Relaxed structures from a DFT study of Ni on Zn's site in ZnS (F-43m)

They can include metastable forms and reference structures, such as a clean host or a free molecule. Learned potentials proposed many of the starting structures, and made any amorphous part.

A periodic cell (NiS128Zn127, charge -1, net moment 1 μB), relaxed in DD-r2SCAN (18.4% exact exchange):
256
Lattice="-10.7864 10.7864 10.7864 10.7864 -10.7864 10.7864 10.7864 10.7864 -10.7864" pbc="T T T"
Zn 10.748 8.123 -8.122
Zn 8.113 10.762 -8.111
S 9.439 6.741 -6.74
S 6.733 9.44 -6.734
Zn 5.391 5.393 -5.392
Zn 10.785 5.398 -5.398
Zn 8.088 8.091 -5.402
Zn 5.392 10.786 -5.394
S 4.045 4.046 -4.046
S 9.44 4.045 -4.045
S 14.834 4.043 -4.042
S 6.741 6.742 -4.045
S 12.137 6.742 -4.047
S 4.04 9.44 -4.042
S 9.439 9.439 -4.048
S 6.74 12.137 -4.044
S 4.044 14.831 -4.044
Zn 5.383 2.691 -2.691
Zn 10.786 2.696 -2.696
Zn 16.192 2.694 -2.694
Zn 2.689 5.383 -2.69
Zn 8.088 5.393 -2.698
Zn 13.485 5.394 -2.699
Zn 5.391 8.089 -2.698
Zn 10.786 8.091 -2.703
Zn 2.694 10.788 -2.694
Zn 8.091 10.786 -2.703
Zn 5.393 13.485 -2.697
S 4.041 1.351 -1.35
S 6.741 4.046 -1.35
S 4.044 6.743 -1.35
S 9.436 1.348 -1.348
S 14.834 1.347 -1.347
S 1.351 4.041 -1.348
S 12.135 4.045 -1.348
S 9.439 6.743 -1.35
S 1.346 9.438 -1.347
S 6.741 9.44 -1.35
S 4.043 12.136 -1.347
S 1.347 14.835 -1.347
Ni 0.031 -0.032 0.033
Zn 5.373 0.001 0
Zn 10.785 0 0.001
Zn 16.198 -0.001 0.001
Zn 2.674 2.673 0.025
Zn 8.083 2.695 0.001
Zn 13.488 2.695 -0.001
Zn 0.001 5.374 0.001
Zn 5.392 5.393 0.001
Zn 10.786 5.393 0
Zn 2.695 8.085 0.001
Zn 8.091 8.092 -0.001
Zn 0 10.787 0.001
Zn 5.393 10.787 0
Zn 2.695 13.49 0
Zn -0.001 16.199 0
S 4.032 -1.346 1.346
S 9.436 -1.349 1.349
S 14.833 -1.348 1.348
S 20.215 -1.334 1.334
S 6.737 1.347 1.348
S 12.135 1.347 1.347
S 1.333 1.357 1.334
S 9.436 4.044 1.347
S 14.831 4.045 1.349
S 4.051 4.053 1.346
S 1.347 6.739 1.348
S 6.744 6.745 1.347
S 12.133 6.742 1.349
S -1.348 9.438 1.347
S 4.044 9.438 1.348
S 9.438 9.439 1.349
S 1.348 12.136 1.349
S 6.741 12.135 1.35
S -1.348 14.835 1.348
S 1.345 17.54 1.346
S 17.531 1.349 1.352
S -1.349 4.041 1.352
S 4.043 14.833 1.352
Zn 5.377 -2.687 2.687
Zn 10.785 -2.698 2.698
Zn 16.187 -2.697 2.697
Zn 2.663 0.038 2.664
Zn 8.082 0 2.695
Zn 13.487 -0.001 2.696
Zn 0.024 2.673 2.675
Zn 5.383 2.698 2.695
Zn 10.785 2.695 2.695
Zn 16.189 2.69 2.69
Zn -2.691 5.383 2.69
Zn 2.696 5.385 2.697
Zn 8.088 5.394 2.698
Zn 13.484 5.392 2.697
Zn 0 8.085 2.696
Zn 5.394 8.09 2.699
Zn 10.787 8.091 2.702
Zn -2.695 10.787 2.695
Zn 2.697 10.787 2.698
Zn 8.091 10.788 2.702
Zn -0.001 13.49 2.695
Zn 5.392 13.486 2.699
Zn 2.686 16.195 2.687
S 4.044 -4.045 4.045
S 9.439 -4.047 4.047
S 14.829 -4.045 4.045
S 6.739 -1.351 4.044
S 1.345 -1.346 4.033
S 12.134 -1.347 4.045
S 4.045 1.347 4.046
S 9.436 1.347 4.044
S -1.351 1.351 4.042
S 14.83 1.351 4.045
S -4.047 4.046 4.046
S 6.741 4.045 4.044
S 12.132 4.042 4.041
S -1.351 6.742 4.045
S 4.044 6.743 4.045
S 9.435 6.741 4.044
S -4.043 9.44 4.041
S 1.347 9.438 4.045
S 6.741 9.438 4.045
S -1.347 12.136 4.044
S 4.047 12.133 4.047
S -4.045 14.831 4.044
S 1.351 14.833 4.044
S 1.345 4.053 4.052
Zn 5.392 -5.392 5.392
Zn 10.783 -5.402 5.402
Zn 2.686 -2.687 5.378
Zn 8.086 -2.699 5.393
Zn 13.482 -2.698 5.395
Zn -0.001 0.001 5.374
Zn 5.388 0.001 5.389
Zn 10.785 0 5.394
Zn -2.692 2.691 5.384
Zn 2.694 2.698 5.384
Zn 8.087 2.698 5.394
Zn 13.483 2.698 5.392
Zn -5.393 5.393 5.392
Zn 0 5.394 5.393
Zn 5.393 5.394 5.394
Zn 10.786 5.394 5.393
Zn -2.699 8.089 5.392
Zn 2.698 8.09 5.395
Zn 8.095 8.096 5.404
Zn -5.394 10.786 5.393
Zn -0.001 10.787 5.394
Zn 5.401 10.789 5.402
Zn -2.698 13.485 5.394
Zn 2.698 13.486 5.393
S 9.445 -6.749 6.749
S 6.743 -4.048 6.744
S 12.135 -4.045 6.742
S 4.043 -1.351 6.74
S 9.437 -1.35 6.742
S 1.347 1.347 6.738
S 6.741 1.346 6.742
S 12.132 1.35 6.742
S -1.351 4.046 6.742
S 4.043 4.045 6.742
S 9.435 4.044 6.741
S -4.046 6.742 6.742
S 1.346 6.745 6.744
S 6.74 6.741 6.74
S 12.132 6.735 6.734
S -6.735 9.441 6.734
S -1.35 9.44 6.742
S 4.045 9.437 6.742
S 9.437 9.435 6.746
S -4.045 12.137 6.741
S 1.349 12.135 6.742
S 6.748 12.128 6.749
Zn 10.765 -8.131 8.131
Zn 8.092 -5.406 8.093
Zn 5.392 -2.699 8.087
Zn 10.784 -2.702 8.092
Zn 2.695 0 8.083
Zn 8.089 0 8.09
Zn 0 2.695 8.084
Zn 5.393 2.698 8.088
Zn 10.786 2.703 8.092
Zn -2.699 5.393 8.089
Zn 2.697 5.394 8.089
Zn 8.095 5.403 8.096
Zn 13.481 5.402 8.089
Zn -5.403 8.091 8.089
Zn -0.002 8.092 8.092
Zn 5.403 8.096 8.096
Zn 10.81 8.111 8.114
Zn -8.112 10.762 8.114
Zn -2.704 10.786 8.092
Zn 2.702 10.788 8.092
Zn 8.131 10.807 8.131
S 6.749 -6.749 9.445
S 4.047 -4.047 9.44
S 9.439 -4.048 9.44
S 1.348 -1.349 9.437
S 6.741 -1.35 9.438
S -1.349 1.348 9.437
S 4.043 1.347 9.437
S 9.438 1.349 9.439
S -4.046 4.045 9.441
S 1.346 4.044 9.437
S 6.74 4.044 9.436
S -6.741 6.741 9.44
S -1.351 6.743 9.44
S 4.043 6.741 9.436
S 9.435 6.745 9.436
S -4.049 9.439 9.439
S 1.348 9.439 9.439
S 6.745 9.435 9.438
S 9.476 -9.476 9.476
Zn -8.123 8.123 10.749
Zn 8.131 -8.131 10.766
Zn 5.401 -5.402 10.784
Zn 2.697 -2.698 10.786
Zn 8.091 -2.702 10.785
Zn 0 0 10.786
Zn 5.393 0 10.786
Zn -2.697 2.696 10.787
Zn 2.694 2.695 10.785
Zn 8.091 2.703 10.787
Zn -5.399 5.398 10.786
Zn -0.001 5.393 10.787
Zn 5.392 5.394 10.787
Zn -2.704 8.091 10.787
Zn 2.701 8.091 10.787
Zn 8.113 8.111 10.811
S 6.741 -4.045 12.136
S 4.044 -1.348 12.135
S 1.346 1.347 12.135
S 6.741 1.35 12.133
S -1.349 4.045 12.136
S 4.04 4.042 12.133
S -4.047 6.742 12.138
S 1.348 6.742 12.134
S 6.733 6.735 12.132
Zn 5.394 -2.698 13.483
Zn 2.695 -0.001 13.488
Zn -0.002 2.695 13.489
Zn 5.391 2.698 13.484
Zn -2.7 5.394 13.485
Zn 2.696 5.392 13.485
Zn 8.088 5.402 13.482
S 4.044 -4.045 14.83
S 1.347 -1.348 14.834
S -1.348 1.347 14.835
S 4.044 1.351 14.831
S -4.043 4.043 14.835
S 1.348 4.045 14.832
Zn 2.696 -2.697 16.188
Zn 0.001 -0.001 16.199
Zn -2.695 2.694 16.193
Zn 2.689 2.69 16.19
S 1.351 1.349 17.532
S 1.333 -1.333 20.216

A periodic cell (NiS128Zn127, net moment 2 μB), relaxed in r2SCAN:
256
Lattice="-10.7803 10.7803 10.7803 10.7803 -10.7803 10.7803 10.7803 10.7803 -10.7803" pbc="T T T"
Ni 10.72 10.721 -10.719
Zn 10.775 8.068 -8.068
Zn 8.066 10.776 -8.068
S 9.426 6.725 -6.725
S 6.724 9.427 -6.724
S 12.124 9.434 -6.744
S 9.433 12.125 -6.744
Zn 5.389 5.391 -5.39
Zn 10.782 5.383 -5.383
Zn 8.082 8.083 -5.385
Zn 5.382 10.783 -5.382
Zn 10.778 10.779 -5.392
S 4.043 4.044 -4.044
S 9.432 4.038 -4.038
S 14.827 4.04 -4.04
S 6.735 6.736 -4.038
S 12.13 6.738 -4.043
S 4.037 9.433 -4.038
S 9.432 9.433 -4.042
S 6.736 12.131 -4.043
S 4.039 14.828 -4.04
Zn 5.394 2.699 -2.698
Zn 10.781 2.692 -2.692
Zn 16.175 2.692 -2.692
Zn 2.697 5.395 -2.698
Zn 8.085 5.39 -2.693
Zn 13.478 5.389 -2.695
Zn 5.389 8.086 -2.693
Zn 10.781 8.085 -2.695
Zn 2.691 10.782 -2.692
Zn 8.084 10.782 -2.695
Zn 5.388 13.479 -2.695
Zn 2.691 16.176 -2.692
S 4.05 1.352 -1.352
S 1.351 4.051 -1.352
S 9.433 1.346 -1.345
S 14.823 1.346 -1.346
S 6.739 4.043 -1.345
S 12.128 4.043 -1.347
S 4.042 6.74 -1.345
S 9.433 6.738 -1.347
S 1.345 9.434 -1.345
S 6.737 9.434 -1.347
S 4.041 12.13 -1.347
S 1.345 14.824 -1.346
Zn 5.39 0.002 -0.002
Zn 10.781 -0.001 0.002
Zn 16.171 -0.001 0.002
Zn 2.691 2.692 -0.011
Zn 8.086 2.695 0.002
Zn 13.475 2.695 0.001
Zn 0.001 5.391 -0.002
Zn 5.387 5.388 0.001
Zn 10.78 5.39 0
Zn 2.694 8.087 0.002
Zn 8.083 8.084 0
Zn -0.002 10.782 0.002
Zn 5.389 10.782 0
Zn 10.778 10.779 -0.001
Zn 2.694 13.477 0.001
Zn -0.003 16.172 0.002
S 4.04 -1.344 1.344
S 9.432 -1.348 1.349
S 14.821 -1.348 1.348
S 1.318 1.319 1.276
S 6.738 1.348 1.348
S 12.127 1.349 1.349
S 17.522 1.345 1.347
S -1.345 4.041 1.344
S 4.037 4.038 1.344
S 9.433 4.044 1.349
S 14.824 4.042 1.348
S 1.346 6.739 1.348
S 6.736 6.737 1.349
S 12.128 6.738 1.347
S -1.349 9.433 1.349
S 4.043 9.434 1.349
S 9.431 9.432 1.347
S 1.348 12.128 1.349
S 6.736 12.129 1.347
S -1.349 14.823 1.348
S 4.041 14.825 1.348
S 1.344 17.524 1.346
S 20.177 -1.381 1.381
Zn 5.386 -2.692 2.693
Zn 10.779 -2.696 2.697
Zn 16.164 -2.697 2.698
Zn 2.671 0.006 2.666
Zn 8.085 0 2.696
Zn 13.475 0.001 2.696
Zn 0.005 2.672 2.666
Zn 5.386 2.694 2.693
Zn 10.781 2.699 2.699
Zn 16.173 2.694 2.693
Zn -2.694 5.387 2.693
Zn 2.693 5.387 2.693
Zn 8.084 5.39 2.697
Zn 13.476 5.391 2.696
Zn -0.001 8.086 2.696
Zn 5.389 8.085 2.697
Zn 10.78 8.085 2.695
Zn -2.697 10.78 2.697
Zn 2.698 10.782 2.699
Zn 8.084 10.781 2.695
Zn 0 13.476 2.696
Zn 5.39 13.477 2.696
Zn -2.699 16.165 2.698
Zn 2.693 16.174 2.693
S 4.042 -4.042 4.042
S 9.431 -4.044 4.044
S 14.818 -4.044 4.045
S 6.735 -1.347 4.042
S 12.126 -1.346 4.043
S 4.026 1.343 4.027
S 9.432 1.349 4.043
S 14.822 1.351 4.043
S -4.043 4.043 4.042
S 1.342 4.027 4.027
S 6.734 4.041 4.041
S 12.126 4.05 4.048
S -1.348 6.736 4.041
S 4.04 6.735 4.041
S 9.432 6.739 4.044
S -4.045 9.432 4.044
S 1.348 9.433 4.043
S 6.738 9.433 4.044
S -1.347 12.128 4.043
S 4.049 12.127 4.048
S -4.046 14.819 4.045
S 1.349 14.823 4.043
Zn 5.39 -5.39 5.391
Zn 10.779 -5.392 5.393
Zn 2.693 -2.692 5.386
Zn 8.083 -2.695 5.39
Zn 13.472 -2.694 5.391
Zn 5.38 0.001 5.38
Zn 10.779 0.001 5.391
Zn -2.694 2.694 5.387
Zn 2.691 2.692 5.385
Zn 8.084 2.697 5.39
Zn 13.474 2.699 5.391
Zn -5.391 5.391 5.391
Zn 0 5.381 5.38
Zn 5.389 5.39 5.39
Zn 10.78 5.4 5.4
Zn -2.696 8.084 5.39
Zn 2.695 8.085 5.39
Zn 8.087 8.088 5.394
Zn -5.393 10.78 5.393
Zn 0 10.78 5.391
Zn 5.399 10.781 5.4
Zn -2.695 13.474 5.391
Zn 2.697 13.475 5.391
S 9.436 -6.743 6.744
S 6.739 -4.045 6.74
S 12.125 -4.041 6.737
S 4.041 -1.348 6.736
S 9.431 -1.346 6.737
S 1.345 1.346 6.736
S 6.731 1.347 6.731
S 12.127 1.349 6.738
S -1.349 4.042 6.736
S 4.039 4.04 6.733
S 9.432 4.045 6.739
S -4.046 6.74 6.74
S 1.346 6.732 6.731
S 6.737 6.738 6.738
S -6.744 9.437 6.743
S -1.347 9.432 6.737
S 4.043 9.433 6.739
S 9.435 9.436 6.74
S -4.042 12.126 6.737
S 1.348 12.128 6.738
S 12.122 6.754 6.754
S 6.753 12.123 6.754
Zn 10.791 -8.09 8.09
Zn 8.087 -5.394 8.087
Zn 5.39 -2.696 8.084
Zn 10.778 -2.694 8.086
Zn 2.694 0 8.084
Zn 8.081 0.002 8.082
Zn -0.002 2.695 8.084
Zn 5.388 2.695 8.082
Zn 10.779 2.696 8.086
Zn -2.697 5.391 8.084
Zn 2.694 5.389 8.082
Zn 8.087 5.394 8.086
Zn -5.395 8.088 8.087
Zn 0 8.082 8.082
Zn 5.393 8.088 8.086
Zn 10.785 8.114 8.11
Zn -8.09 10.792 8.09
Zn -2.695 10.779 8.086
Zn 2.695 10.78 8.086
Zn 8.113 10.786 8.11
S 6.753 -6.753 9.438
S 4.048 -4.048 9.434
S 9.431 -4.042 9.433
S 1.348 -1.349 9.433
S 6.736 -1.347 9.432
S -1.35 1.349 9.433
S 4.041 1.348 9.431
S 9.43 1.348 9.431
S -4.049 4.05 9.434
S 1.346 4.042 9.431
S 6.736 4.043 9.43
S -1.348 6.737 9.432
S 4.042 6.737 9.43
S 9.433 6.744 9.436
S -6.754 6.754 9.438
S -4.043 9.432 9.433
S 1.346 9.431 9.431
S 6.742 9.434 9.436
S 9.503 -9.463 9.463
S -9.463 9.504 9.463
Zn 8.113 -8.109 10.775
Zn 5.399 -5.399 10.78
Zn 2.698 -2.698 10.779
Zn 8.084 -2.694 10.78
Zn 5.389 0 10.779
Zn -2.699 2.699 10.779
Zn 2.691 2.692 10.779
Zn 8.084 2.696 10.779
Zn -5.4 5.4 10.78
Zn -0.001 5.39 10.779
Zn 5.381 5.383 10.778
Zn -8.11 8.114 10.775
Zn -2.695 8.085 10.78
Zn 2.694 8.085 10.779
Zn 8.066 8.067 10.785
S 6.738 -4.044 12.128
S 4.043 -1.348 12.127
S 1.345 1.346 12.127
S 6.737 1.347 12.127
S -1.35 4.044 12.127
S 4.037 4.038 12.128
S -4.045 6.739 12.128
S 1.346 6.738 12.127
S 6.723 6.725 12.134
Zn 5.389 -2.696 13.476
Zn 2.694 -0.001 13.474
Zn -0.002 2.695 13.474
Zn 5.389 2.693 13.475
Zn -2.697 5.39 13.476
Zn 2.692 5.39 13.475
S 4.04 -4.041 14.826
S 1.346 -1.348 14.822
S -1.349 1.348 14.822
S 4.042 1.346 14.821
S -4.042 4.041 14.826
S 1.345 4.043 14.821
Zn 2.693 -2.692 16.175
Zn 0.001 0.002 16.17
Zn -2.693 2.694 16.175
Zn 2.697 2.698 16.166
S 1.351 1.352 17.51

A periodic cell (NiS128Zn127, charge -1, net moment 1 μB), relaxed in r2SCAN:
256
Lattice="-10.7803 10.7803 10.7803 10.7803 -10.7803 10.7803 10.7803 10.7803 -10.7803" pbc="T T T"
Zn 10.739 8.124 -8.124
Zn 8.11 10.753 -8.107
S 9.433 6.741 -6.741
S 6.729 9.434 -6.731
Zn 5.388 5.389 -5.389
Zn 10.777 5.398 -5.397
Zn 8.083 8.087 -5.399
Zn 5.389 10.779 -5.391
S 4.042 4.043 -4.043
S 9.434 4.044 -4.044
S 14.827 4.04 -4.04
S 6.737 6.738 -4.042
S 12.13 6.739 -4.046
S 4.038 9.434 -4.04
S 9.433 9.433 -4.046
S 6.736 12.13 -4.042
S 4.042 14.823 -4.042
Zn 5.379 2.689 -2.688
Zn 10.779 2.696 -2.695
Zn 16.184 2.692 -2.692
Zn 2.687 5.38 -2.688
Zn 8.083 5.39 -2.696
Zn 13.477 5.391 -2.698
Zn 5.388 8.084 -2.696
Zn 10.78 8.087 -2.702
Zn 2.692 10.781 -2.693
Zn 8.086 10.78 -2.701
Zn 5.39 13.477 -2.696
S 4.037 1.349 -1.349
S 9.431 1.348 -1.347
S 14.826 1.346 -1.346
S 1.35 4.037 -1.346
S 6.737 4.044 -1.349
S 12.128 4.043 -1.348
S 4.042 6.738 -1.349
S 9.433 6.739 -1.349
S 1.346 9.432 -1.346
S 6.737 9.434 -1.349
S 4.041 12.13 -1.346
S 1.346 14.827 -1.346
Ni 0.034 -0.035 0.035
Zn 5.37 0.001 -0.001
Zn 10.778 0 0.001
Zn 16.188 -0.002 0.002
Zn 2.672 2.67 0.027
Zn 8.078 2.694 0.001
Zn 13.48 2.693 -0.002
Zn 0.001 5.371 0.002
Zn 5.389 5.39 0.002
Zn 10.78 5.39 -0.001
Zn 2.693 8.081 0.001
Zn 8.086 8.088 -0.001
Zn 0 10.782 0.001
Zn 5.39 10.781 0
Zn 2.693 13.482 0
S 4.027 -1.343 1.344
S 9.431 -1.349 1.349
S 14.824 -1.348 1.348
S 20.212 -1.317 1.317
S 1.317 1.348 1.317
S 6.733 1.347 1.347
S 12.128 1.347 1.346
S 9.431 4.042 1.346
S 14.824 4.042 1.347
S 4.048 4.05 1.346
S 1.347 6.736 1.348
S 6.74 6.742 1.347
S 12.127 6.738 1.347
S -1.347 9.432 1.346
S 4.042 9.433 1.348
S 9.433 9.434 1.348
S 1.348 12.129 1.349
S 6.737 12.129 1.349
S -1.347 14.827 1.347
S 1.343 17.533 1.344
S 17.522 1.346 1.351
S -1.347 4.037 1.351
S 4.04 14.826 1.351
Zn 5.372 -2.684 2.684
Zn 10.778 -2.697 2.698
Zn 16.176 -2.696 2.697
Zn 2.655 0.041 2.656
Zn 8.078 0 2.694
Zn 13.479 -0.001 2.694
Zn 0.026 2.67 2.673
Zn 5.381 2.697 2.694
Zn 10.779 2.693 2.693
Zn 16.18 2.688 2.688
Zn -2.689 5.38 2.688
Zn 2.696 5.384 2.697
Zn 8.083 5.392 2.696
Zn 13.477 5.388 2.694
Zn 0.001 8.081 2.694
Zn 5.391 8.087 2.698
Zn 10.781 8.086 2.7
Zn -2.694 10.781 2.693
Zn 2.697 10.782 2.698
Zn 8.086 10.782 2.701
Zn -0.001 13.482 2.694
Zn 5.388 13.479 2.697
Zn 2.683 16.188 2.684
S 4.041 -4.042 4.042
S 9.433 -4.046 4.047
S 14.82 -4.043 4.044
S 6.734 -1.35 4.041
S 1.343 -1.343 4.028
S 12.127 -1.347 4.043
S -1.35 1.349 4.038
S 4.039 1.347 4.039
S 9.43 1.346 4.042
S 14.822 1.349 4.043
S -4.044 4.043 4.043
S 6.737 4.043 4.043
S 12.126 4.04 4.039
S 1.346 4.05 4.049
S -1.35 6.738 4.043
S 4.043 6.74 4.044
S 9.43 6.738 4.042
S -4.04 9.434 4.039
S 1.347 9.433 4.043
S 6.738 9.433 4.044
S -1.347 12.13 4.042
S 4.046 12.127 4.047
S -4.043 14.823 4.043
S 1.35 14.826 4.041
Zn 5.388 -5.388 5.389
Zn 10.776 -5.402 5.402
Zn 2.683 -2.684 5.373
Zn 8.081 -2.697 5.389
Zn 13.473 -2.698 5.392
Zn -0.002 0.001 5.371
Zn 5.382 0.002 5.383
Zn 10.779 0 5.391
Zn -2.689 2.689 5.38
Zn 2.693 2.697 5.382
Zn 8.083 2.696 5.391
Zn 13.476 2.696 5.389
Zn -5.389 5.389 5.388
Zn 0.001 5.39 5.39
Zn 5.391 5.392 5.392
Zn 10.781 5.391 5.39
Zn -2.697 8.084 5.389
Zn 2.697 8.087 5.392
Zn 8.092 8.093 5.401
Zn -5.392 10.779 5.39
Zn -0.001 10.781 5.391
Zn 5.401 10.784 5.402
Zn -2.697 13.477 5.391
Zn 2.697 13.479 5.389
S 6.74 -4.047 6.74
S 12.127 -4.044 6.739
S 4.04 -1.35 6.735
S 9.431 -1.349 6.738
S 1.346 1.347 6.734
S 6.735 1.345 6.736
S 12.126 1.349 6.738
S -1.35 4.044 6.738
S 4.042 4.043 6.738
S 9.43 4.043 6.737
S -4.043 6.738 6.738
S 1.346 6.742 6.741
S 6.737 6.738 6.737
S 12.126 6.732 6.73
S -6.732 9.434 6.73
S -1.35 9.434 6.738
S 4.043 9.433 6.739
S 9.433 9.43 6.743
S -4.043 12.13 6.737
S 1.348 12.129 6.738
S 9.44 -6.751 6.751
S 6.75 12.12 6.751
Zn 10.761 -8.133 8.133
Zn 8.088 -5.404 8.089
Zn 5.389 -2.697 8.082
Zn 10.778 -2.7 8.087
Zn 2.693 0 8.079
Zn 8.084 0.001 8.085
Zn 0 2.694 8.079
Zn 5.39 2.696 8.084
Zn 10.78 2.702 8.087
Zn -2.697 5.39 8.084
Zn 2.695 5.392 8.084
Zn 8.091 5.401 8.092
Zn 13.473 5.399 8.084
Zn -5.4 8.087 8.084
Zn -0.002 8.088 8.087
Zn 5.4 8.093 8.093
Zn 10.807 8.107 8.11
Zn -8.108 10.753 8.11
Zn -2.702 10.78 8.087
Zn 2.7 10.782 8.087
Zn 8.132 10.799 8.133
S 6.75 -6.751 9.441
S 4.046 -4.046 9.434
S 9.434 -4.047 9.434
S 1.348 -1.349 9.432
S 6.737 -1.349 9.432
S -1.348 1.348 9.432
S 4.041 1.346 9.431
S 9.432 1.349 9.433
S -4.045 4.044 9.435
S 1.345 4.042 9.431
S 6.736 4.043 9.431
S -6.742 6.741 9.434
S -1.35 6.739 9.434
S 4.041 6.738 9.431
S 9.431 6.743 9.431
S -4.047 9.433 9.434
S 1.347 9.434 9.434
S 6.742 9.43 9.434
S 9.491 -9.492 9.492
Zn -8.125 8.124 10.74
Zn 8.132 -8.133 10.762
Zn 5.401 -5.402 10.776
Zn 2.697 -2.697 10.779
Zn 8.086 -2.7 10.779
Zn 0 0 10.779
Zn 5.39 0 10.78
Zn -2.696 2.696 10.78
Zn 2.692 2.693 10.779
Zn 8.086 2.702 10.781
Zn -5.398 5.398 10.778
Zn -0.001 5.39 10.78
Zn 5.389 5.391 10.782
Zn 10.779 5.41 10.78
Zn -2.702 8.087 10.78
Zn 2.699 8.086 10.782
Zn 8.11 8.107 10.807
S 6.738 -4.044 12.128
S 4.042 -1.347 12.128
S 1.346 1.347 12.129
S 6.737 1.349 12.126
S -1.349 4.043 12.129
S 4.038 4.04 12.127
S -4.047 6.739 12.131
S 1.347 6.738 12.128
S 6.729 6.732 12.127
Zn 5.391 -2.698 13.474
Zn 2.693 -0.001 13.48
Zn -0.003 2.693 13.481
Zn 5.388 2.696 13.477
Zn -2.699 5.391 13.478
Zn 2.693 5.388 13.478
Zn 8.083 5.399 13.474
S 4.043 -4.043 14.821
S 1.347 -1.348 14.825
S -1.347 1.346 14.827
S 4.042 1.349 14.823
S -4.041 4.04 14.827
S 1.346 4.042 14.825
Zn 2.696 -2.696 16.177
Zn 0.001 -0.002 16.189
Zn -2.693 2.692 16.184
Zn 2.687 2.688 16.181
S 1.35 1.346 17.523
S 1.316 -1.317 20.212
